HSE06 run on Pd₂HfS₆ (P3̄m1) finished: calculated least direct gap = 1.55 eV
r²SCAN run on Y2Ta3Ge4 (P21/c) finished: volume = 19 Å³ per atom
Boltzmann equation in r2SCAN run on Rb₅SnP₃ (Pnma), temperature: 300 finished: mean lattice thermal conductivity in r2SCAN at 300 K = 0.37 W/(m K), lattice thermal conductivity in its worst direction at 300 K by the Boltzmann equation in r2SCAN = 0.31 W/(m K), ratio of the best direction's lattice thermal conductivity to the worst's at 300 K by the Boltzmann equation in r2SCAN = 1.33, mean width of the phonons, as a share of their frequency, at 300 K by the Boltzmann equation in r2SCAN = 6.80 %, share of the lattice thermal conductivity that is tunnelling between modes at 300 K by the Boltzmann equation in r2SCAN = 45.00 %
r²SCAN run on (021)-oriented TiNbRu₂ surface (Cmmm) finished: work function = 3.9 eV
r²SCAN run on Ta2Mo4C3N3 (Amm2) finished: volume = 10 Å³ per atom
at 0 K, r2SCAN run on magnesium silicon arsenide (Pna2₁) finished: largest clamped Pockels coefficient r = 2.00 pm/V, clamped n³r in the best direction = 51.5 pm/V, largest clamped n³r over the permittivity along the field = 4.68 pm/V
r²SCAN run on HfCo₇ (P4/mmm) finished: calculated band gap = 0.0 eV
r2SCAN+rVV10 run on TiNiSb (P6₃mc) finished: formation energy = -0.6 eV per atom
r2SCAN+rVV10 run on Sr₂BiBr (R3̄m) finished: formation energy = -1.6 eV per atom
r²SCAN run on Ca₂YC₆ (Immm) finished: width of the clear window above the lowest plasmon = 1.23 eV, width of the hyperbolic range of photon energy = 0.03 eV, chroma C* = 49, lightness L* = 27, redness a* = 49, yellowness b* = -3
GGA-PBEsol run on CoNi₂ (Cmcm) finished: mean spin polarisation of a current that phonons alone scatter = 89 %, largest spin polarisation along any direction of a current that phonons alone scatter = 97 %, size of the mean spin polarisation of a current that phonons alone scatter = 89 %, phonon-limited resistivity at 300 K along the best direction = 2.03 μΩ cm
PBEsol, with HSE06's band energies run on Be₂AsN₃ (Imm2), carriers: holes (remark: not converged) finished: weighted hole mobility, the mobility times the density-of-states mass to the power 3/2 = 370 cm²/(V s), momentum relaxation time of holes = 40 fs
Boltzmann equation in PET-OMat, on a structure that the potential relaxed and DFT didn't run on CsNiO₂ (C2/m), temperature: 300 finished: share of the lattice thermal conductivity that is tunnelling between modes at 300 K by the Boltzmann equation in a learned potential = 7.45 %, share of the heat-carrying phonons' scattering that is by four-phonon collisions at 300 K by the Boltzmann equation in a learned potential = 16.3 %, free path beyond which half of the heat is carried at 300 K by the Boltzmann equation in a learned potential = 6.0 nm, lattice thermal conductivity along a at 300 K by the Boltzmann equation in a learned potential = 0.78 W/(m K), lattice thermal conductivity along b at 300 K by the Boltzmann equation in a learned potential = 0.61 W/(m K), lattice thermal conductivity along c at 300 K by the Boltzmann equation in a learned potential = 7.05 W/(m K)
r²SCAN run on AgIn₅ (P4/mmm) finished: magnetic moment = 0.0 μB per atom
Boltzmann equation in PET-MAD, on a structure that the potential relaxed and DFT didn't run on ordered KCd₀.₅Zn₀.₅P (Pmma), temperature: 300 finished: share of the lattice thermal conductivity that is tunnelling between modes at 300 K by the Boltzmann equation in a learned potential = 3.14 %, share of the heat-carrying phonons' scattering that is by four-phonon collisions at 300 K by the Boltzmann equation in a learned potential = 14.9 %, free path beyond which half of the heat is carried at 300 K by the Boltzmann equation in a learned potential = 19.6 nm, lattice thermal conductivity along a at 300 K by the Boltzmann equation in a learned potential = 1.59 W/(m K), lattice thermal conductivity along b at 300 K by the Boltzmann equation in a learned potential = 4.84 W/(m K), lattice thermal conductivity along c at 300 K by the Boltzmann equation in a learned potential = 4.18 W/(m K)
evGW0 run on YTiO₃F (C2/m) finished: calculated band gap = 6.3 eV